gaseous Al(MeCp)Me, name: methyl(methylcyclopentadienyl)aluminium by ωB97M-V//ωB97X-D3(BJ) (remark: not checked against measurements) => first vertical ionization energy 5.90 eV, ionization energy (adiabatic) 4.81 eV, EA (vertical) 0.29 eV, adiabatic electron affinity (rearranged anion) 1.09 eV, E(neutral) − E(anion) at the rearranged anion geometry 2.04 eV
SiO2/Si(001) interface at a compressive biaxial strain of 1.5%, Si dangling bond (backed by three Si, a model of the Pb1 centre) (charge +1; 1.4 Å into the Si from the interface; nearest its centre are Si at 0.0 Å, Si at 2.3 Å and Si at 2.3 Å) in a stack by PBEsol on HSE06 geometries (remark: atoms' shifts narrowly missed their lab check; one small model of the interface) => defect-induced initial-state Si 2p binding-energy shift for one atom 3.9 Å from the defect center (higher-valued of 2 site types at that distance) 0.30 eV
underdense amorphous InGaZnO4 of density 5.53 g/cm³, O atom (bonded to 3 In; 2.78 Å from the defect) at an O vacancy holding one H (charge -1; as H on metal; the missing O was bonded to 3 In and 1 Ga; nearest metals Ga at 1.9 Å, In at 2.6 Å, In at 2.7 Å, In at 3.1 Å and Ga at 3.2 Å) by r²SCAN (remark: not checked against measurements; a learned potential made the glass; metals trap two of the electrons, and in HSE06 such forms are almost never as stable as charge +1; includes a lasting rearrangement of the glass; without the cell's charged background, about 0.2 eV higher per unit of positive charge; with the core hole its sign may differ) => initial-state O 1s binding energy relative to the average for oxygen in the defect-free film -0.18 eV, initial-state O 1s core-level shift (CLS) from the same atom's binding energy in the pristine structure 0.07 eV
amorphous indium gallium zinc oxide with an atomic ratio of In:Ga:Zn = 1:3:2, O atom (bonded to 1 Ga and 2 Zn at 1.83 to 1.95 Å), non-defective cell, melt-quench realization 5 by r2SCAN with semicore states (remark: such values missed their lab check; a learned potential made the glass) => C_Q(¹⁷O) 5.27 MHz
methylated amorphous SiO2 (a model of SiOCH), with 2.8 Si-CH3 and 1.4 OH per nm², reaction O-H* + Ru(EtCp)(NC4H4) → O-Ru(NC4H4)* + EtCpH (Ru(EtCp)(NC4H4) = (ethylcyclopentadienyl)(pyrrolyl)ruthenium), 1.45 nm² cell by ωB97M-V//r2SCAN+rVV10 (remark: r2SCAN+rVV10 missed its lab check on barriers; a lower path may exist; one patch of a glass that a learned potential made; the slab may have a lower form) => transition-state energy relative to the adsorbed state 2.57 eV, apparent barrier (transition state vs. separated reactants) 1.49 eV
wurtzite GaN (P63mc), vacancy of N, charge +2, spin 1/2, about C3v symmetry, nucleus: N with 4 Ga at 1.88 to 2.00 Å, 3.3 Å from the atom with the most spin, mean of 3 alike by r2SCAN on HSE06 geometries (remark: this charge is never the stable one; in a test radical the isotropic part was over 25% off the all-electron value) => isotropic hyperfine parameter A_iso of ¹⁴N 3.72 MHz, dipolar hyperfine coupling T of ¹⁴N (A∥ = A_iso + 2T) 1.23 MHz
NiSi (Pnma), interstitial H, most stable site, H next to 3 Ni and 2 Si by r²SCAN => Bader charge on H -0.29 e, QTAIM atomic basin volume of H 3.2 Å^3
monoclinic HfO2, Ti(i) defect, charge +1, spin 1/2, about Ci symmetry, nucleus: Ti with 6 O at 2.02 to 2.52 Å and 2 Hf at 2.51 Å, part of the defect and with the most spin by HSE06 (remark: not checked against measurements) => nuclear quadrupole coupling constant C_Q of ⁴⁷Ti 90.2 MHz, EFG asymmetry (V_xx − V_yy)/V_zz 0.19